First-principles data

Task: estimate the r2SCAN+U result for strontiofluorite (strontium fluoride).
Answer: net magnetic moment μ 0.0 μB/atom

Q: What does r2SCAN+rVV10 give for TlCuBeSe$_{2}$ (space group No. 119)?
A: The net magnetic moment μ is 0.0 μB/atom.

Q: What does r2SCAN give for α-lithium gallate?
A: The net magnetic moment μ is 0.0 μB/atom.

Q: What does r2SCAN give for Sr$_{4}$CdRe$_{2}$O$_{12}$ (space group No. 2)?
A: The net magnetic moment μ is 0.0 μB/atom.

Q: What does r2SCAN+rVV10 give for YBeGe (space group P63/mmc)?
A: The net magnetic moment μ is 0.0 μB/atom.

Task: estimate the r2SCAN+U result for La$_{2}$CuFeO$_{6}$ (space group No. 148).
Answer: net magnetic moment μ 0.3 μB/atom

Task: estimate the HSE06 result for Tl$_{4}$Al$_{2}$O$_{5}$ (space group No. 5).
Answer: net magnetic moment μ 0.0 μB/atom

Q: What does HSE06 give for hexagonal yttrium oxysulfide?
A: The net magnetic moment μ is 0.0 μB/atom.

Q: What does r2SCAN+D4 give for silicon monotelluride (SiTe) (space group No. 160)?
A: The net magnetic moment μ is 0.0 μB/atom.

Task: estimate the r2SCAN result for gamma-Nb$_{4}$N$_{3}$ (space group No. 139).
Answer: net magnetic moment μ 0.0 μB/atom

Q: What does r2SCAN give for Si$_{3}$As$_{2}$ (space group No. 12)?
A: The net magnetic moment μ is 0.0 μB/atom.

Q: What does r2SCAN+rVV10 give for AgPo$_{2}$Br (space group No. 14)?
A: The net magnetic moment μ is 0.0 μB/atom.